DFT results

the reaction HCl* → Cl* + H* on Si-terminated C54-TiSi2(111) precovered with 7.3 Cl per nm², 1.36 nm² cell by RPBE//rev-vdW-DF2 (remark: the surface itself rearranges; an adsorbed state may be short-lived; the layer has a lower arrangement that the search missed; counts from the reactant's rearranged layer; the top may be too high, as its layer is in a higher form than the reactant's; may include a further rebuilding of the surface) -> reverse barrier height, Eb,rev, from products at infinite separation on the surface 0.88 eV
the reaction HCl* → Cl* + H* on Rh(111) precovered with 6.0 N per nm², 1.01 nm² cell by r²SCAN+rVV10//rev-vdW-DF2 (remark: the same calculation in rev-vdW-DF2 missed its lab check on clean surfaces' barriers; the layer rearranges into a lower form than its reference; the layer has a lower arrangement that the search missed; the slab's lower magnetic state isn't used) -> reverse barrier height, Eb,rev, from products at infinite separation on the surface 0.83 eV
the reaction Si2H6* → 2 SiH3* on Si-terminated CoSi2(111) precovered with 1.8 PF3 per nm², 1.12 nm² cell by RPBE//rev-vdW-DF2 -> reverse barrier height, Eb,rev, from products at infinite separation on the surface 2.23 eV, transition-state level on the energy profile, with the gas-phase reactant as zero 1.35 eV, coverage-induced shift of the transition-state energy from its clean-surface value, both relative to the gas phase 0.18 eV
the reaction Al(Me-amd)* → Al* + Me-amd* on Al-terminated θ-CuAl2(001) precovered with 10.9 Al per nm², 1.46 nm² cell, Me-amd: N,N'-dimethylacetamidinate by rev-vdW-DF2 (remark: this method missed its lab check on clean surfaces' barriers; an adsorbed state may be short-lived; the saddle has no imaginary mode on a rigid slab; the surface itself rearranges) -> reverse barrier height, Eb,rev, from products at infinite separation on the surface 0.75 eV
Si2H6* → SiH3SiH2* + H* on Mo-precovered, Si-terminated tetragonal MoSi2(112) (19.4 Mo/nm²), A = 1.24 nm² by rev-vdW-DF2 (remark: this method missed its lab check on clean surfaces' barriers; an adsorbed state may be short-lived; a pose with a barely broken bond is lower; the surface itself rearranges; the layer rearranges into a lower form than its reference; only an estimate, as no saddle converged) -> reverse barrier height, Eb,rev, from products at infinite separation on the surface 1.00 eV
reaction Co(Cp)* → Co(cyclo[CCHCHCHCH])* + H* on Co/Si-terminated CoSi(100) precovered with 13.7 Si per nm², A = 1.17 nm² by rev-vdW-DF2 (remark: this method missed its lab check on clean surfaces' barriers; the surface itself rearranges) -> reverse barrier height, Eb,rev, from products at infinite separation on the surface 2.04 eV, coverage-induced shift of the transition-state energy from its clean-surface value, both relative to the gas phase 1.06 eV
SiH4* → SiH3* + H* on Mo(110) precovered with 10.7 O/nm², A = 1.12 nm² by rev-vdW-DF2 (remark: this method missed its lab check on clean surfaces' barriers; the layer rearranges into a lower form than its reference; the layer rearranges into a higher form than its reference, and a lower one may exist; an adsorbed state may be short-lived; the layer has a lower arrangement that the search missed) -> reverse barrier height, Eb,rev, from products at infinite separation on the surface 1.51 eV
the reaction Ir(acac)3* → Ir(CH3C(O)CC(CH3)O)(acac)2* + H* on Ir(111) precovered with 15.5 Si per nm², 1.61 nm² cell, acac: acetylacetonate by r²SCAN+rVV10//rev-vdW-DF2 (remark: the same calculation in rev-vdW-DF2 missed its lab check on clean surfaces' barriers; an adsorbed state may be short-lived) -> reverse barrier height, Eb,rev, from products at infinite separation on the surface 3.11 eV
reaction HCl* + O* → OH* + Cl* on Ni/Si-terminated NiSi(111) precovered with 10.4 O per nm², A = 1.16 nm² by RPBE//rev-vdW-DF2 (remark: the surface itself rearranges; the layer rearranges into a lower form than its reference; an adsorbed state may be short-lived; the layer has a lower arrangement that the search missed; the layer rearranges into a higher form than its reference, and a lower one may exist; the search may have missed a lower arrangement of the layer; may include a further rebuilding of the surface; the top lies below the separated reactants or products) -> reverse barrier height, Eb,rev, from products at infinite separation on the surface 1.00 eV
NH2* → NH* + H* on Ru(0001) at a NH precoverage of 9.8 nm⁻², A = 1.02 nm² by rev-vdW-DF2 (remark: this method missed its lab check on clean surfaces' barriers; the barrier may be too high, as the path starts above the reactants' lowest state) -> reverse barrier height, Eb,rev, from products at infinite separation on the surface 1.07 eV, coverage-induced shift of the transition-state energy from its clean-surface value, both relative to the gas phase 1.22 eV
decomposition of CH4* to CH3* + H* on the Al/Ni termination of NiAl(110) in the presence of preadsorbed aluminum (12.8 atoms/nm²), A = 0.94 nm² by r²SCAN+rVV10//rev-vdW-DF2 (remark: the same calculation in rev-vdW-DF2 missed its lab check on clean surfaces' barriers; the surface itself rearranges) -> reverse barrier height, Eb,rev, from products at infinite separation on the surface 1.40 eV
reaction CH4* → CH3* + H* on Al-terminated RuAl(100) precovered with 5.6 CH3 per nm², A = 1.07 nm² by r²SCAN+rVV10//rev-vdW-DF2 (remark: the same calculation in rev-vdW-DF2 missed its lab check on clean surfaces' barriers; the layer rearranges into a higher form than its reference, and a lower one may exist) -> reverse barrier height, Eb,rev, from products at infinite separation on the surface 1.11 eV
reaction SiH3CH3* → CH3* + SiH3* on Si-terminated IrSi(011) (axes b < a < c) precovered with 3.2 (Cp) per nm², A = 1.57 nm² by RPBE//rev-vdW-DF2 (remark: only an estimate, as no saddle converged) -> reverse barrier height, Eb,rev, from products at infinite separation on the surface 3.84 eV, transition-state level on the energy profile, with the gas-phase reactant as zero 3.39 eV